{"formula": "Cu2Na4PSb", "sg": "Amm2", "xc": "evGW@r²SCAN", "calculated minimum direct energy gap [eV]": 1.179}
{"formula": "PbHf4C2Se", "sg": "P-6m2", "xc": "hybrid DFT (HSE06)", "calculated VBM–CBM gap [eV]": 0.00}
{"formula": "Nb3Au2", "sg": "I4/mmm", "xc": "DFT (r2SCAN)", "density of states within about 0.2 eV of the Fermi energy [states/eV per atom]": 0.650}
{"formula": "AlAgTi", "sg": "P63/mmc", "xc": "EAM (force field)", "remark": "without LO-TO splitting", "highest-frequency Γ mode without LO–TO splitting [cm^-1]": 268}
{"formula": "Ir4Zr4Si3Ge", "sg": "Pm", "case": "-3% [100] uniaxial strain", "xc": "DFT (r2SCAN)", "d_max from Ge to its first coordination shell [Å]": 2.829, "average strain perpendicular to the loading direction [%]": 0.863}
{"formula": "CTe14", "sg": "R-3m", "xc": "r²SCAN-L", "calculated minimum direct energy gap [eV]": 1.017}
{"formula": "C13H10N4Te5", "sg": "C2", "case": "+1.5% biaxial (010) strain at constant perpendicular cell length", "xc": "r²SCAN+D4+SOC", "remark": "doubtful", "electron band mass [m_0]": 2.85}
{"formula": "PbFe4As10O22", "sg": "P-1", "xc": "r²SCAN+rVV10", "remark": "not the ground state; without LO-TO splitting", "highest-frequency Γ mode without LO–TO splitting [cm^-1]": 805}
{"formula": "NbTa2CrN4", "sg": "R3m", "xc": "DFT (r2SCAN)", "V/N [Å3/atom]": 10.3}
{"formula": "Al3Pu", "sg": "R-3m", "case": "uniaxial [11-20] strain of +3.6%, laterally clamped", "xc": "DFT (PBEsol)", "remark": "not the ground state; doubtful", "strain energy [meV per atom]": 9.742}
{"formula": "Co2PdSiO4", "sg": "Fmm2", "case": "+3% biaxial strain in the (001) plane, other dimensions held", "xc": "MACE-MPA-0 (machine-learned potential)", "strain energy [meV per atom]": 14.56, "⟨σ∥⟩ (tension positive) [GPa]": 5.955}
{"formula": "Ir6WNb", "sg": "P-6m2", "xc": "DFT (r2SCAN)", "ΔEf [eV atom⁻¹]": -0.53}
{"formula": "In2S2Se", "sg": "R-3m", "xc": "optB88-vdW", "V/N [Å3/atom]": 24.1}
{"formula": "Sr3Bi2Se6", "sg": "R-3m", "case": "+1.2% uniaxial strain along [1-100]", "xc": "rev-vdW-DF2", "hole effective mass mh* harmonically averaged over directions [m_0]": 0.565, "strain energy [meV per atom]": 0.731, "uniaxial stress (tension positive) [GPa]": 0.684}
{"formula": "AlO", "sg": "P41212", "xc": "DFT (r2SCAN)", "elastic tensor component C13 [GPa]": 81.60, "elastic tensor component C33 [GPa]": 223.1, "elastic tensor component C44 [GPa]": 51.44, "polycrystalline Poisson's ratio ν (Hill average)": 0.324}
{"formula": "NbSeSH", "sg": "R3m", "case": "-4.5% uniaxial strain along [11-20]", "xc": "PBEsol+DMFT", "largest long-lived d-shell local moment in the paramagnetic state [μ_B]": 0.000, "maximum instantaneous local moment of a d shell [μ_B]": 1.653}
{"formula": "SnZnAg2OTe3", "sg": "Cm", "xc": "MACE-MPA-0 (machine-learned potential)", "remark": "without LO-TO splitting", "highest-frequency Γ mode without LO–TO splitting [cm^-1]": 433}
{"formula": "RaHg2P2", "sg": "P-3m1", "xc": "r²SCAN+rVV10", "remark": "doubtful: it includes the strain energy of another functional's geometry", "ΔEf [eV atom⁻¹]": -0.41}
{"formula": "CuPd2Sn", "sg": "P4/mmm", "xc": "DFT (PBEsol)", "ΔEf [eV atom⁻¹]": -0.40}
{"formula": "WSnO5", "sg": "C2", "case": "+3% [010] uniaxial strain", "xc": "GW (G0W0@HSE06)", "remark": "doubtful: the k-points may have missed a band edge, or a crossing of bands", "calculated VBM–CBM gap [eV]": 4.46}
{"formula": "cubic potassium tantalum oxide", "case": "starting from the Pm-3m structure", "xc": "hybrid DFT (HSE06)", "bulk modulus B [GPa]": 213, "expt.": "bulk modulus = 235 GPa (cubic perovskite, adiabatic)"}
{"formula": "C6Cl4O2", "sg": "P21/c", "case": "-1.5% biaxial strain in the (001) plane", "xc": "HSE06+D3", "remark": "doubtful", "electron band mass [m_0]": 4.22}
{"formula": "PbCd2", "sg": "Fm-3m", "xc": "DFT (r2SCAN)", "remark": "without LO-TO splitting", "highest-frequency Γ mode without LO–TO splitting [cm^-1]": 88}
{"formula": "A15 AlV3", "case": "biaxially strained by +0.5% in the (001) plane", "xc": "DFT (r2SCAN)", "density of states within about 0.2 eV of the Fermi energy [states/eV per atom]": 1.684, "⟨σ∥⟩ (tension positive) [GPa]": -1.266}
{"formula": "PdZrSc2", "sg": "P4/mmm", "xc": "DFT (PBEsol)", "density of states within about 0.2 eV of the Fermi energy [states/eV per atom]": 1.112, "mean Fermi velocity ⟨vF⟩ [10⁵ m/s]": 3.018, "Hill shear modulus [GPa]": 42.92, "aggregate Young's modulus Y (VRH) [GPa]": 111.4, "elastic tensor component C11 [GPa]": 157.9, "elastic tensor component C12 [GPa]": 62.73}
{"formula": "TiHf2Zr3Ge2P", "sg": "Amm2", "case": "Amm2 site ordering, fraction of unlike pairs = 67%", "xc": "DFT (PBEsol)", "density of states within about 0.4 eV of the Fermi energy [states/eV per atom]": 0.457}
{"formula": "C14H12F4At2N2", "sg": "P21/c", "xc": "rVV10", "remark": "doubtful: two programs disagree under rVV10", "hole effective mass mh* harmonically averaged over directions [m_0]": 3.583}
{"formula": "Ga6AuAg2Ni3Pd3", "sg": "R3", "xc": "DFT-LDA", "density of states within about 0.4 eV of the Fermi energy [states/eV per atom]": 0.468}
{"formula": "Pd3Mo", "sg": "P63/mmc", "xc": "DFT (PBEsol)", "remark": "without LO-TO splitting", "highest-frequency Γ mode without LO–TO splitting [cm^-1]": 236}
{"formula": "TaMo2WO8", "sg": "P2/m", "xc": "hybrid DFT (HSE06)", "density of states within about 0.4 eV of the Fermi energy [states/eV per atom]": 0.253}
{"formula": "AuTlRb2H6", "sg": "Fm-3m", "xc": "TASK", "density of states within about 0.2 eV of the Fermi energy [states/eV per atom]": 0.161}
{"formula": "Ti3Si5C8", "sg": "P3m1", "case": "-1% biaxial strain in the (11-20) plane", "xc": "DFT (r2SCAN)", "strain energy [meV per atom]": 3.169, "⟨σ∥⟩ (tension positive) [GPa]": -4.362}